Simulation summary

* AgZnGaTe3 (space group Cm): r²SCAN and r²SCAN+rVV10 static dielectric constant κ 11.8
* monoclinic strontium orthotitanate (space group P2_1/c), p-type transport: r²SCAN with spin–orbit coupling (remark: The holes are so heavy that they may hop rather than move in bands, which the calculation assumes) S at carrier concentration 1e+18 cm⁻³ and T = 300 K 710 μV K⁻¹, S at carrier concentration 1e+19 cm⁻³ and T = 300 K 512 μV K⁻¹, S at carrier concentration 1e+20 cm⁻³ and T = 300 K 315 μV K⁻¹, S at carrier concentration 1e+21 cm⁻³ and T = 300 K 131 μV K⁻¹
* tetragonal silver aluminum selenide (space group P4_2/m), p-type transport: r²SCAN with spin–orbit coupling S at carrier concentration 1e+18 cm⁻³ and T = 600 K 616 μV K⁻¹, S at carrier concentration 1e+19 cm⁻³ and T = 600 K 418 μV K⁻¹, S at carrier concentration 1e+20 cm⁻³ and T = 600 K 228 μV K⁻¹, S at carrier concentration 1e+21 cm⁻³ and T = 600 K 84 μV K⁻¹
* dysprosium aluminate perovskite: r2SCAN relative change in cell parameter a (%) for a relative volume change of 1% 0.41, Δb/b (%) per 1% ΔV/V 0.32, relative change in cell parameter c (%) for a relative volume change of 1% 0.27
* trigonal Al1 Bi1 O6 Rh1 (space group P-31c): r2SCAN (remark: may be too low, without LO-TO splitting) phonon cutoff frequency 656 cm^-1
* trigonal Ba3 O9 Sr1 Ta2 (space group P-3m1), p-type transport: HSE06 with spin–orbit coupling S at carrier concentration 1e+18 cm⁻³ and T = 600 K 822 μV K⁻¹, S at carrier concentration 1e+19 cm⁻³ and T = 600 K 624 μV K⁻¹, S at carrier concentration 1e+20 cm⁻³ and T = 600 K 426 μV K⁻¹, S at carrier concentration 1e+21 cm⁻³ and T = 600 K 228 μV K⁻¹
* Ni3Ti-type HfPd3: r2SCAN pressure shift rate of the highest-frequency vibrational mode 2.7 cm-1/GPa, γi of the highest-frequency mode 2.40, lowest mode gamma of vibrations at 50 cm-1 or higher 1.8, bulk modulus 195 GPa
* Cd3Te2Se (space group Cc): r²SCAN+rVV10 closest Cd–Se contact distance 2.65 angstrom, closest Cd–Te contact distance 2.81 angstrom
* orthorhombic In1 Mg1 S4 Y1 (space group Imma), electron carriers: r²SCAN with spin–orbit coupling highest power factor normalised by the relaxation time at room temperature 1.9 ×10¹⁰ W/(m K² s), highest power factor normalised by the relaxation time at 600 K 5.1 ×10¹⁰ W/(m K² s), highest power factor normalised by the relaxation time at 900 K 9.3 ×10¹⁰ W/(m K² s)
* hexagonal Sb1 Sr1 (space group P-62m), at 300 kelvin: r²SCAN+rVV10 phonon frequency at 50% of cumulative κ_lat (grain size 100 nm) 51 cm^-1, phonon frequency at 90% of cumulative κ_lat (grain size 100 nm) 110 cm^-1
* tetragonal Ba2 Bi1 O1 Sb1 Sr2 (space group I4mm): r²SCAN+rVV10 and r²SCAN dominant Raman mode frequency 88 cm^-1, percentage contribution of the strongest mode to the total integrated Raman intensity 31, scattering efficiency of the strongest Raman-active phonon 600 ×10⁻⁹ per cm per sr, Raman efficiency summed over all modes 2000 ×10⁻⁹ per cm per sr, Tr(ε∞)/3 8.04
* wurtzite boron arsenide, electron carriers: HSE06 with spin–orbit coupling maximum S²σ/τ at room temperature for abs(S) ≥ 100 μV/K 19 ×10¹⁰ W/(m K² s)